Calculated properties

Crystal & Symmetry & Functional & Remark & Result & experiment \\
\hline
GaCo4Ti3 & No. 166 & r²SCAN & - & maximum local magnetic moment 1.29 Bohr magnetons; magnetization 0.34 T; spin polarization ratio at the Fermi energy (absolute value) 100 %; energy of the lowest non-ferromagnetic order relative to the ferromagnetic state 67 meV per magnetic atom & - \\
Al4Ni15V & No. 166 & r²SCAN & - & maximum local magnetic moment 0.31 Bohr magnetons; magnetization 0.14 T; spin polarization ratio at the Fermi energy (absolute value) 71 % & - \\
MgY4S2 & No. 63 & r2SCAN+rVV10 & the magnetic order is undecided & maximum local magnetic moment 0.05 Bohr magnetons; magnetization 0.03 T; spin polarization ratio at the Fermi energy (absolute value) 1 % & - \\
MnNi2Te3 & No. 11 & r²SCAN & the magnetic order is undecided & maximum local magnetic moment 3.85 Bohr magnetons; magnetization 0.00 T; spin polarization ratio at the Fermi energy (absolute value) 0.00 %; energy of the lowest non-ferromagnetic order relative to the ferromagnetic state -3 meV per magnetic atom & - \\
Tl4Sm5 & No. 193 & r²SCAN & 4f moments left out & maximum local magnetic moment 0.13 Bohr magnetons; magnetization 0.04 T; spin polarization ratio at the Fermi energy (absolute value) 36 %; energy of the lowest non-ferromagnetic order relative to the ferromagnetic state 8 meV per magnetic atom & - \\
Ga3CoEr2 & No. 194 & r²SCAN & 4f moments left out & maximum local magnetic moment 1.25 Bohr magnetons; magnetization 0.00 T; spin polarization ratio at the Fermi energy (absolute value) 0.00 %; energy of the lowest non-ferromagnetic order relative to the ferromagnetic state -4 meV per magnetic atom & - \\
CrAl2F9 & No. 164 & r2SCAN+U & - & maximum local magnetic moment 2.40 Bohr magnetons; magnetization 0.00 T; energy of the lowest non-ferromagnetic order relative to the ferromagnetic state -1 meV per magnetic atom & - \\
Pb23Sn8VTe32 & Cm & r2SCAN+rVV10 & the magnetic order is undecided & maximum local magnetic moment 2.73 Bohr magnetons; magnetization 0.02 T; energy of the lowest non-ferromagnetic order relative to the ferromagnetic state -1 meV per magnetic atom & - \\
Zr2Ag3 & P4/nmm & r2SCAN+rVV10 & - & maximum local magnetic moment 0.32 Bohr magnetons; magnetization 0.00 T; spin polarization ratio at the Fermi energy (absolute value) 0.00 %; energy of the lowest non-ferromagnetic order relative to the ferromagnetic state -4 meV per magnetic atom & - \\
IrNiCl6 & No. 163 & r2SCAN+rVV10 & - & maximum local magnetic moment 1.49 Bohr magnetons; magnetization 0.07 T; energy of the lowest non-ferromagnetic order relative to the ferromagnetic state 17 meV per magnetic atom & - \\
HfTiRe & P4/nmm & r²SCAN & the magnetic order is undecided & maximum local magnetic moment 0.48 Bohr magnetons; magnetization 0.26 T; spin polarization ratio at the Fermi energy (absolute value) 37 %; energy of the lowest non-ferromagnetic order relative to the ferromagnetic state 2 meV per magnetic atom & - \\
orthorhombic Fe3B & No. 62 & r²SCAN & - & maximum local magnetic moment 2.68 Bohr magnetons; magnetization 2.11 T; spin polarization ratio at the Fermi energy (absolute value) 21 %; energy of the lowest non-ferromagnetic order relative to the ferromagnetic state 219 meV per magnetic atom & Fe3B (tetragonal, I-4): saturation magnetisation 1.61 T (298 K) \\